Calculated properties

| formula | space group | case | theory | remark | electron affinity [eV] |
|---|---|---|---|---|---|
| Al2PN | - | two-dimensional structure | LDA | - | 3.8 |
| rhombohedral ZnGaInO4 | R3m, rhombohedral | (11-20) facet, 8.2 Å film | LDA | - | 4.9 |
| InP | - | (110) film, about 8 Å thick, with N for the outermost P | PBE+D3 | - | 4.6 |
| rhombohedral ordered Mg0.75Zn0.25O | R-3m, rhombohedral | (11-20) facet, 7.5 Å film | HSE06 | - | 2.8 |
| monoclinic Hg3Cd2Se2Te3 | Cm, monoclinic | (010) facet, 4.6 Å film | r2SCAN | - | 3.7 |
| KTiPBr | R3m | (11-20) surface, 5.7 Å film | PBEsol | doubtful: the cells may differ in a second way, such as a distortion that only some of them made, so their differences needn't come from the stated change | 3.1 |
| monoclinic BiScSb2Te6 | Pm, monoclinic | two-dimensional structure, 1 layer | LDA | doubtful | 4.6 |
| trigonal AlGaAsSb | P3m1, trigonal | (11-20) facet, 8.3 Å film | LDA | - | 4.2 |